Simulation summary

Q: What does DFT-PBEsol give for Ga$_{2}$InP$_{2}$As [Imm2] (ε_[100] = -0.8%, uniaxial)?
A: The longest distance from In to its first shell of neighbours is 2.583 Å and the mean transverse strain is 0.190 %.

Task: estimate the DFT-PBEsol result for orthorhombic InS.
Answer: longest distance from In to its first shell of neighbours 2.772 Å

Q: What does DFT-r2SCAN give for In4TeSe2S [Fmm2]?
A: The longest distance from In to its first shell of neighbours is 3.539 Å.

Q: What does DFT-PBE give for InGa3Al2N6 [Cm] (-0.5% biaxial strain in the (001) plane)?
A: The longest distance from In to its first shell of neighbours is 2.152 Å and the strain normal to the (001) plane is 0.365 %.

Q: What does DFT-PBEsol give for In2GaAl3N6 [Cm] (+1.6% uniaxial strain along [010])?
A: The longest distance from In to its first shell of neighbours is 2.172 Å and the mean transverse strain is -0.430 %.

Task: estimate the DFT-PBEsol result for Fe$_{3}$Co$_{6}$InAl$_{2}$ [Immm] (-1.2% (001) biaxial strain).
Answer: longest distance from In to its first shell of neighbours 2.852 Å and strain normal to the (001) plane 0.827 %

Q: What does DFT-PBEsol give for InGa$_{2}$N$_{3}$ [Cm] (-2% (001) biaxial strain)?
A: The longest distance from In to its first shell of neighbours is 2.132 Å and the strain normal to the (001) plane is 1.721 %.

Q: What does PBE+D3(BJ) give for ordered InTe$_{0.5}$Se$_{0.5}$ [Cm] (ε_[100] = -2.4%, uniaxial)?
A: The longest distance from In to its first shell of neighbours is 2.839 Å and the mean transverse strain is 0.685 %.

Q: What does DFT-PBEsol give for Y$_{2}$ScInN$_{4}$ [Cm] (+2% (001) biaxial strain)?
A: The longest distance from In to its first shell of neighbours is 2.559 Å and the strain normal to the (001) plane is -1.598 %.

Q: What does DFT-PBEsol give for In$_{4}$PAs$_{2}$Sb [Pmm2] (-1.2% (001) biaxial strain)?
A: The longest distance from In to its first shell of neighbours is 2.790 Å and the strain normal to the (001) plane is 1.328 %.

Q: What does DFT-PBE give for ordered Sc$_{0.8}$In$_{0.2}$N [Immm] (+0.8% (010) biaxial strain)?
A: The longest distance from In to its first shell of neighbours is 2.369 Å and the strain normal to the (010) plane is -0.537 %.

Q: What does DFT-r2SCAN give for ordered In$_{0.5}$Ga$_{0.5}$ [Aem2] (ε_[001] = -1.2%, uniaxial)?
A: The longest distance from In to its first shell of neighbours is 3.157 Å and the mean transverse strain is 0.381 %.

Q: What does DFT-PBE give for In$_{2}$Ga$_{3}$AlN$_{6}$ [Pm] (-0.75% (001) biaxial strain)?
A: The longest distance from In to its first shell of neighbours is 2.187 Å and the strain normal to the (001) plane is 0.366 %.

Q: What does DFT-PBE give for In3AlN4 [C2/m] (-1% uniaxial strain along [010])?
A: The longest distance from In to its first shell of neighbours is 2.449 Å and the mean transverse strain is 0.236 %.

Task: estimate the DFT-PBE result for ordered In$_{0.25}$Al$_{0.75}$Sb [Pmm2] (-2.25% (100) biaxial strain).
Answer: longest distance from In to its first shell of neighbours 2.816 Å and strain normal to the (100) plane 1.518 %

Task: estimate the DFT-r2SCAN result for In$_{3}$NP$_{2}$ [Pm] (-2.4% (001) biaxial strain) (remark: doubtful: the result may have an error that comes from the set-up or the analysis).
Answer: longest distance from In to its first shell of neighbours 2.549 Å